| Formula | Space group | Theory | Result |
|---|---|---|---|
| tetragonal LuOI | P4/nmm | r²SCAN+D4 | minimum energy spacing between the highest and second-highest valence bands near the band edge 0.00 eV; minimum eigenvalue of the hole effective-mass tensor 0.46 m0; largest principal effective mass of holes 6.07 m0; VB1–VB2 splitting at the VBM 0.17 eV; avg. intralayer hole eff. mass 0.46 m0 |
| monoclinic HfTiSe2S4 | Pm | r²SCAN+D4 | minimum energy spacing between the highest and second-highest valence bands near the band edge 0.43 eV; minimum eigenvalue of the hole effective-mass tensor 0.48 m0; VB1–VB2 splitting at the VBM 0.43 eV; mean conduction-band effective mass parallel to the layers 0.18 m0 |
| α-BiI | - | r²SCAN+D4 | minimum energy spacing between the highest and second-highest valence bands near the band edge 0.07 eV; minimum eigenvalue of the hole effective-mass tensor 0.51 m0; largest principal effective mass of holes 35.43 m0; VB1–VB2 splitting at the VBM 0.10 eV |
| LuSI | Pmmn | r²SCAN+D4 | minimum energy spacing between the highest and second-highest valence bands near the band edge 0.16 eV; minimum eigenvalue of the hole effective-mass tensor 0.28 m0; largest principal effective mass of holes 1.53 m0; VB1–VB2 splitting at the VBM 0.23 eV; in-plane electron effective mass anisotropy ratio (max/min) 3.3; lightest in-plane electron effective mass 0.34 m0 |